{"formula": "hexagonal Na2Be2AsP", "sg": "P-6m2, hexagonal", "case": "temperature: 300", "xc": "Boltzmann equation in PET-MAD, on a structure that the potential relaxed and DFT didn't", "off-diagonal share of the lattice thermal conductivity at 300 K in an MLIP-based BTE calculation [%]": 1, "four-phonon scattering rate normalized to the total rate for heat-carrying phonons at 300 K (BTE with MLP force constants) [%]": 22, "Λ50 at 300 K (phonon BTE, MLIP) [nm]": 25.0}
{"formula": "rhombohedral NaSbB2O6", "sg": "R-3, rhombohedral", "case": "temperature: 300", "xc": "Boltzmann equation in PET-MAD, on a structure that the potential relaxed and DFT didn't", "off-diagonal share of the lattice thermal conductivity at 300 K in an MLIP-based BTE calculation [%]": 2, "four-phonon scattering rate normalized to the total rate for heat-carrying phonons at 300 K (BTE with MLP force constants) [%]": 10, "Λ50 at 300 K (phonon BTE, MLIP) [nm]": 44.8}
{"formula": "rhombohedral Zn2Mo3O8", "sg": "R3m, rhombohedral", "case": "temperature: 300", "xc": "Boltzmann equation in PET-MAD, on a structure that the potential relaxed and DFT didn't", "off-diagonal share of the lattice thermal conductivity at 300 K in an MLIP-based BTE calculation [%]": 2, "four-phonon scattering rate normalized to the total rate for heat-carrying phonons at 300 K (BTE with MLP force constants) [%]": 6, "Λ50 at 300 K (phonon BTE, MLIP) [nm]": 81.8}
{"formula": "LiTaS2", "sg": "P63/mmc", "case": "temperature: 300", "xc": "Boltzmann equation in PET-MAD, on a structure that the potential relaxed and DFT didn't", "off-diagonal share of the lattice thermal conductivity at 300 K in an MLIP-based BTE calculation [%]": 2, "four-phonon scattering rate normalized to the total rate for heat-carrying phonons at 300 K (BTE with MLP force constants) [%]": 17, "Λ50 at 300 K (phonon BTE, MLIP) [nm]": 23.6}
{"formula": "beta-SbO2", "sg": "C2/c", "case": "temperature: 300", "xc": "Boltzmann equation in PET-MAD, on a structure that the potential relaxed and DFT didn't", "off-diagonal share of the lattice thermal conductivity at 300 K in an MLIP-based BTE calculation [%]": 3, "four-phonon scattering rate normalized to the total rate for heat-carrying phonons at 300 K (BTE with MLP force constants) [%]": 6, "Λ50 at 300 K (phonon BTE, MLIP) [nm]": 42.1}
{"formula": "orthorhombic SrCu2O4", "sg": "Fmmm, orthorhombic", "case": "temperature: 300", "xc": "Boltzmann equation in PET-MAD, on a structure that the potential relaxed and DFT didn't", "off-diagonal share of the lattice thermal conductivity at 300 K in an MLIP-based BTE calculation [%]": 2, "four-phonon scattering rate normalized to the total rate for heat-carrying phonons at 300 K (BTE with MLP force constants) [%]": 10, "Λ50 at 300 K (phonon BTE, MLIP) [nm]": 22.9}
{"formula": "tetragonal TiSnO4", "sg": "I4_1md, tetragonal", "case": "temperature: 300", "xc": "Boltzmann equation in PET-MAD, on a structure that the potential relaxed and DFT didn't", "off-diagonal share of the lattice thermal conductivity at 300 K in an MLIP-based BTE calculation [%]": 16, "four-phonon scattering rate normalized to the total rate for heat-carrying phonons at 300 K (BTE with MLP force constants) [%]": 20, "Λ50 at 300 K (phonon BTE, MLIP) [nm]": 7.2}
{"formula": "wurtzite-derived Zn3WN4", "case": "temperature: 300", "xc": "Boltzmann equation in PET-MAD, on a structure that the potential relaxed and DFT didn't", "off-diagonal share of the lattice thermal conductivity at 300 K in an MLIP-based BTE calculation [%]": 0.0, "four-phonon scattering rate normalized to the total rate for heat-carrying phonons at 300 K (BTE with MLP force constants) [%]": 8, "Λ50 at 300 K (phonon BTE, MLIP) [nm]": 239.3}
{"formula": "tetragonal SrBeF4", "sg": "I4_1/a, tetragonal", "case": "temperature: 300", "xc": "Boltzmann equation in PET-MAD, on a structure that the potential relaxed and DFT didn't", "off-diagonal share of the lattice thermal conductivity at 300 K in an MLIP-based BTE calculation [%]": 13, "four-phonon scattering rate normalized to the total rate for heat-carrying phonons at 300 K (BTE with MLP force constants) [%]": 10, "Λ50 at 300 K (phonon BTE, MLIP) [nm]": 8.9}
{"formula": "monoclinic LuRh3O6", "sg": "C2/m, monoclinic", "case": "temperature: 300", "xc": "Boltzmann equation in PET-MAD, on a structure that the potential relaxed and DFT didn't", "off-diagonal share of the lattice thermal conductivity at 300 K in an MLIP-based BTE calculation [%]": 2, "four-phonon scattering rate normalized to the total rate for heat-carrying phonons at 300 K (BTE with MLP force constants) [%]": 4, "Λ50 at 300 K (phonon BTE, MLIP) [nm]": 27.3}
{"formula": "scheelite-type KReO4", "case": "temperature: 300", "xc": "Boltzmann equation in PET-MAD, on a structure that the potential relaxed and DFT didn't", "off-diagonal share of the lattice thermal conductivity at 300 K in an MLIP-based BTE calculation [%]": 23, "four-phonon scattering rate normalized to the total rate for heat-carrying phonons at 300 K (BTE with MLP force constants) [%]": 22, "Λ50 at 300 K (phonon BTE, MLIP) [nm]": 8.4}
{"formula": "tetragonal AlTaO4", "sg": "I4_1md, tetragonal", "case": "temperature: 300, grain: 20", "xc": "Boltzmann equation in PET-MAD, on a structure that the potential relaxed and DFT didn't", "off-diagonal share of the lattice thermal conductivity at 300 K in an MLIP-based BTE calculation [%]": 5, "four-phonon scattering rate normalized to the total rate for heat-carrying phonons at 300 K (BTE with MLP force constants) [%]": 5, "Λ50 at 300 K (phonon BTE, MLIP) [nm]": 45.0, "mean LTC in 20 nm grains at 300 K from Boltzmann transport calculations using a machine-learned force field [W m⁻¹ K⁻¹]": 4.74}
{"formula": "La2Th2O7", "sg": "P-4m2", "case": "temperature: 300", "xc": "Boltzmann equation in PET-OMat, on a structure that the potential relaxed and DFT didn't", "off-diagonal share of the lattice thermal conductivity at 300 K in an MLIP-based BTE calculation [%]": 10, "four-phonon scattering rate normalized to the total rate for heat-carrying phonons at 300 K (BTE with MLP force constants) [%]": 7, "Λ50 at 300 K (phonon BTE, MLIP) [nm]": 12.7}
{"formula": "geikielite (MgTiO3)", "sg": "R-3, rhombohedral", "case": "temperature: 300, grain: 20", "xc": "Boltzmann equation in PET-MAD, on a structure that the potential relaxed and DFT didn't", "off-diagonal share of the lattice thermal conductivity at 300 K in an MLIP-based BTE calculation [%]": 5, "four-phonon scattering rate normalized to the total rate for heat-carrying phonons at 300 K (BTE with MLP force constants) [%]": 5, "Λ50 at 300 K (phonon BTE, MLIP) [nm]": 38.5, "mean LTC in 20 nm grains at 300 K from Boltzmann transport calculations using a machine-learned force field [W m⁻¹ K⁻¹]": 5.29}
{"formula": "monoclinic NiOsSb4", "sg": "P2/m, monoclinic", "case": "temperature: 300", "xc": "Boltzmann equation in PET-OMat, on a structure that the potential relaxed and DFT didn't", "off-diagonal share of the lattice thermal conductivity at 300 K in an MLIP-based BTE calculation [%]": 1, "four-phonon scattering rate normalized to the total rate for heat-carrying phonons at 300 K (BTE with MLP force constants) [%]": 5, "Λ50 at 300 K (phonon BTE, MLIP) [nm]": 48.8}
{"formula": "tetragonal TlLaW2O8", "sg": "I-4, tetragonal", "case": "temperature: 300", "xc": "Boltzmann equation in PET-MAD, on a structure that the potential relaxed and DFT didn't", "off-diagonal share of the lattice thermal conductivity at 300 K in an MLIP-based BTE calculation [%]": 16, "four-phonon scattering rate normalized to the total rate for heat-carrying phonons at 300 K (BTE with MLP force constants) [%]": 10, "Λ50 at 300 K (phonon BTE, MLIP) [nm]": 13.0}
{"formula": "CaCl2-type PtO2", "case": "temperature: 300", "xc": "Boltzmann equation in PET-MAD, on a structure that the potential relaxed and DFT didn't", "off-diagonal share of the lattice thermal conductivity at 300 K in an MLIP-based BTE calculation [%]": 0.0, "four-phonon scattering rate normalized to the total rate for heat-carrying phonons at 300 K (BTE with MLP force constants) [%]": 4, "Λ50 at 300 K (phonon BTE, MLIP) [nm]": 71.9}
{"formula": "trigonal CaMg2Sb2", "sg": "P-3m1, trigonal", "case": "temperature: 300, grain: 50", "xc": "Boltzmann equation in PET-MAD, on a structure that the potential relaxed and DFT didn't", "off-diagonal share of the lattice thermal conductivity at 300 K in an MLIP-based BTE calculation [%]": 1, "four-phonon scattering rate normalized to the total rate for heat-carrying phonons at 300 K (BTE with MLP force constants) [%]": 9, "Λ50 at 300 K (phonon BTE, MLIP) [nm]": 43.5, "mean LTC in 50 nm grains at 300 K from Boltzmann transport calculations using a machine-learned force field [W m⁻¹ K⁻¹]": 2.45}
{"formula": "orthorhombic LiMgSbO4", "sg": "Imma, orthorhombic", "case": "temperature: 300", "xc": "Boltzmann equation in PET-MAD, on a structure that the potential relaxed and DFT didn't", "off-diagonal share of the lattice thermal conductivity at 300 K in an MLIP-based BTE calculation [%]": 3, "four-phonon scattering rate normalized to the total rate for heat-carrying phonons at 300 K (BTE with MLP force constants) [%]": 3, "Λ50 at 300 K (phonon BTE, MLIP) [nm]": 42.5}
{"formula": "K4UO5", "sg": "P4/n", "case": "temperature: 300", "xc": "Boltzmann equation in PET-OMat, on a structure that the potential relaxed and DFT didn't", "off-diagonal share of the lattice thermal conductivity at 300 K in an MLIP-based BTE calculation [%]": 11, "four-phonon scattering rate normalized to the total rate for heat-carrying phonons at 300 K (BTE with MLP force constants) [%]": 8, "Λ50 at 300 K (phonon BTE, MLIP) [nm]": 28.2}
{"formula": "trigonal Mg2ZnF6", "sg": "P321, trigonal", "case": "temperature: 300", "xc": "Boltzmann equation in PET-MAD, on a structure that the potential relaxed and DFT didn't", "off-diagonal share of the lattice thermal conductivity at 300 K in an MLIP-based BTE calculation [%]": 16, "four-phonon scattering rate normalized to the total rate for heat-carrying phonons at 300 K (BTE with MLP force constants) [%]": 4, "Λ50 at 300 K (phonon BTE, MLIP) [nm]": 32.0}
{"formula": "orthorhombic SrPt2O4", "sg": "Pnma, orthorhombic", "case": "temperature: 300", "xc": "Boltzmann equation in PET-MAD, on a structure that the potential relaxed and DFT didn't", "off-diagonal share of the lattice thermal conductivity at 300 K in an MLIP-based BTE calculation [%]": 2, "four-phonon scattering rate normalized to the total rate for heat-carrying phonons at 300 K (BTE with MLP force constants) [%]": 4, "Λ50 at 300 K (phonon BTE, MLIP) [nm]": 36.0}
{"formula": "YPO4", "sg": "I41/amd", "case": "temperature: 300, grain: 20", "xc": "Boltzmann equation in PET-MAD, on a structure that the potential relaxed and DFT didn't", "off-diagonal share of the lattice thermal conductivity at 300 K in an MLIP-based BTE calculation [%]": 2, "four-phonon scattering rate normalized to the total rate for heat-carrying phonons at 300 K (BTE with MLP force constants) [%]": 6, "Λ50 at 300 K (phonon BTE, MLIP) [nm]": 40.4, "mean LTC in 20 nm grains at 300 K from Boltzmann transport calculations using a machine-learned force field [W m⁻¹ K⁻¹]": 5.92}
{"formula": "monoclinic Tl2Cu2Sn3Se8", "sg": "C2/m, monoclinic", "case": "temperature: 300", "xc": "Boltzmann equation in PET-MAD, on a structure that the potential relaxed and DFT didn't", "off-diagonal share of the lattice thermal conductivity at 300 K in an MLIP-based BTE calculation [%]": 26, "four-phonon scattering rate normalized to the total rate for heat-carrying phonons at 300 K (BTE with MLP force constants) [%]": 13, "Λ50 at 300 K (phonon BTE, MLIP) [nm]": 4.5}
{"formula": "orthorhombic AgNdTe2", "sg": "P2_12_12_1, orthorhombic", "case": "temperature: 300", "xc": "Boltzmann equation in PET-OMat, on a structure that the potential relaxed and DFT didn't", "off-diagonal share of the lattice thermal conductivity at 300 K in an MLIP-based BTE calculation [%]": 38, "four-phonon scattering rate normalized to the total rate for heat-carrying phonons at 300 K (BTE with MLP force constants) [%]": 11, "Λ50 at 300 K (phonon BTE, MLIP) [nm]": 24.5, "a-axis lattice thermal conductivity at 300 K (BTE, machine-learned potential) [W m⁻¹ K⁻¹]": 0.67, "κL along b at 300 K (BTE, MLIP) [W m⁻¹ K⁻¹]": 0.62, "κph ∥ c (300 K, BTE, ML potential) [W m⁻¹ K⁻¹]": 0.58}
{"formula": "orthorhombic IrSbS", "sg": "Pca2_1, orthorhombic", "case": "temperature: 300", "xc": "Boltzmann equation in PET-MAD, on a structure that the potential relaxed and DFT didn't", "off-diagonal share of the lattice thermal conductivity at 300 K in an MLIP-based BTE calculation [%]": 0.0, "four-phonon scattering rate normalized to the total rate for heat-carrying phonons at 300 K (BTE with MLP force constants) [%]": 3, "Λ50 at 300 K (phonon BTE, MLIP) [nm]": 145.9}
{"formula": "monoclinic PtGeSb", "sg": "P2_1/c, monoclinic", "case": "temperature: 300", "xc": "Boltzmann equation in PET-MAD, on a structure that the potential relaxed and DFT didn't", "off-diagonal share of the lattice thermal conductivity at 300 K in an MLIP-based BTE calculation [%]": 1, "four-phonon scattering rate normalized to the total rate for heat-carrying phonons at 300 K (BTE with MLP force constants) [%]": 4, "Λ50 at 300 K (phonon BTE, MLIP) [nm]": 68.4}
{"formula": "tetragonal Sr3Cu2(CN2)N2", "sg": "P-4m2, tetragonal", "case": "temperature: 300", "xc": "Boltzmann equation in PET-MAD, on a structure that the potential relaxed and DFT didn't", "off-diagonal share of the lattice thermal conductivity at 300 K in an MLIP-based BTE calculation [%]": 12, "four-phonon scattering rate normalized to the total rate for heat-carrying phonons at 300 K (BTE with MLP force constants) [%]": 29, "Λ50 at 300 K (phonon BTE, MLIP) [nm]": 7.1}
{"formula": "hexagonal KYZn2Sb2", "sg": "P6_3/mmc, hexagonal", "case": "temperature: 300", "xc": "Boltzmann equation in PET-MAD, on a structure that the potential relaxed and DFT didn't", "off-diagonal share of the lattice thermal conductivity at 300 K in an MLIP-based BTE calculation [%]": 5, "four-phonon scattering rate normalized to the total rate for heat-carrying phonons at 300 K (BTE with MLP force constants) [%]": 9, "Λ50 at 300 K (phonon BTE, MLIP) [nm]": 18.6}
{"formula": "trigonal BaHg2P2", "sg": "P-3m1, trigonal", "case": "temperature: 300", "xc": "Boltzmann equation in PET-MAD, on a structure that the potential relaxed and DFT didn't", "off-diagonal share of the lattice thermal conductivity at 300 K in an MLIP-based BTE calculation [%]": 10, "four-phonon scattering rate normalized to the total rate for heat-carrying phonons at 300 K (BTE with MLP force constants) [%]": 22, "Λ50 at 300 K (phonon BTE, MLIP) [nm]": 18.3}
{"formula": "cubic Y2Ge2O7", "sg": "Fd-3m, cubic", "case": "temperature: 300, grain: 20", "xc": "Boltzmann equation in PET-MAD, on a structure that the potential relaxed and DFT didn't", "off-diagonal share of the lattice thermal conductivity at 300 K in an MLIP-based BTE calculation [%]": 8, "four-phonon scattering rate normalized to the total rate for heat-carrying phonons at 300 K (BTE with MLP force constants) [%]": 5, "Λ50 at 300 K (phonon BTE, MLIP) [nm]": 49.7, "mean LTC in 20 nm grains at 300 K from Boltzmann transport calculations using a machine-learned force field [W m⁻¹ K⁻¹]": 3.37}
{"formula": "tetragonal Li2SrCu2N2", "sg": "I4_1/amd, tetragonal", "case": "temperature: 300", "xc": "Boltzmann equation in PET-MAD, on a structure that the potential relaxed and DFT didn't", "off-diagonal share of the lattice thermal conductivity at 300 K in an MLIP-based BTE calculation [%]": 6, "four-phonon scattering rate normalized to the total rate for heat-carrying phonons at 300 K (BTE with MLP force constants) [%]": 9, "Λ50 at 300 K (phonon BTE, MLIP) [nm]": 17.2}